Computed values

1. KHgICl$_2$ [P2$_1$/m]: r2SCAN+rVV10 calculated smallest direct band-gap energy E$_g$,dir 2.84 eV, calculated E$_g$^SOC 2.61 eV
2. Al2Te2BrCl [Cm]: r2SCAN+rVV10 m$_e$* (DOS) 0.80 m₀, electron effective density of states (Nc) at 300 K 1.8e+19 per cm³, energy separation to the next conduction band 1.29 eV, m$_h$ 0.65 m₀, m*$_{DOS}$,h 1.2 m₀, VB effective density of states at 300 K 3.1e+19 per cm³
3. Mn$_3$NiPt$_4$ [I4/mmm]: r²SCAN ρλ along the worst axis 60.6 ×10⁻¹⁶ Ω m²
4. C$_{12}$H$_{17}$MnN$_3$ [P$\bar{1}$]: HSE06 calculated band gap 4.1 eV
5. SrPd$_4$Ge [C2/m]: r²SCAN interband imaginary permittivity ε″ at 3 eV 10, interband imaginary permittivity ε″ at 5 eV 4.4
6. Hg$_2$OsF$_8$ [P$\bar{1}$]: r2SCAN shifted to the HSE06 gap calculated blueshift of the absorption onset from the bandgap 0.07 eV, lowest photon energy with direct absorption coefficient α$_{dir}$ ≥ 10 μm⁻¹ 1.61 eV, α$_{direct}$ at λ = 589 nm 13 per μm, limiting efficiency of a 0.5-micrometre-thick solar cell based on the direct absorption spectrum 30.1 %
7. MnFeIrGe [Pmn2$_1$]: r²SCAN electronic DOS at the Fermi energy 0.50 per eV per atom
8. Rb$_2$Pd$_3$S$_4$ [Fmmm]: r²SCAN hydrostatic pressure coefficient of the energy gap -47.7 meV/GPa, calculated change in band gap per unit volumetric strain 1.09 eV, calculated rate of change of the minimum vertical gap with the natural logarithm of volume 0.89 eV, bulk modulus of elasticity 22.8 GPa
9. Ti2RuRh [Fm-3m]: r²SCAN 400–700 nm absorption cross section per volume of a sphere in water in the small-particle limit 7.9 μm²/μm³, 700–1350 nm absorption cross section per volume of a sphere in water in the small-particle limit 5.6 μm²/μm³
10. Ag$_2$CrF$_7$ [C2/c]: r2SCAN+U electric field gradient (EFG) V$_{zz}$ at silver nuclei 7.24 ×10²¹ V/m², (V$_{xx}$ − V$_{yy}$)/V$_{zz}$ at the Ag site 0.17, electric field gradient (EFG) V$_{zz}$ at chromium nuclei 5.96 ×10²¹ V/m², (V$_{xx}$ − V$_{yy}$)/V$_{zz}$ at the Cr site 0.67, Cr quadrupolar coupling magnitude 21.6 MHz, highest-frequency Cr NQR line 11.6 MHz
11. Zr$_6$NbPd$_5$ [Immm]: r²SCAN electronic DOS at the Fermi energy 0.96 per eV per atom
12. BaAl2TeO6 [C2/c]: r2SCAN + spin-orbit coupling SOC-induced valence-band spin splitting 0.00 meV, valence-band spin-splitting strength α$_v$ 0.00 eV Å, conduction-electron spin splitting 0.00 meV, spin-splitting parameter α of the conduction band 0.00 eV Å
13. LaAu$_2$As$_2$ [Cmcm]: r²SCAN 400–700 nm absorption cross section per volume of a sphere in water in the small-particle limit 16 μm²/μm³, 700–1350 nm absorption cross section per volume of a sphere in water in the small-particle limit 6.0 μm²/μm³
14. Na2Pb2USe6 [C2/m]: r2SCAN+rVV10 mean Bader atomic volume of sodium 9.8 Å^3, mean Bader atomic volume of lead 25.5 Å^3, mean Bader atomic volume of uranium 18.9 Å^3, mean Bader atomic volume of selenium 36.8 Å^3
15. MnFe$_2$(PO$_4$)$_3$ [Pm]: r2SCAN+U magnetic moment 0.0 μB/atom
16. PdCu$_4$ [P4$_2$/m]: r²SCAN K$_0$ 168 GPa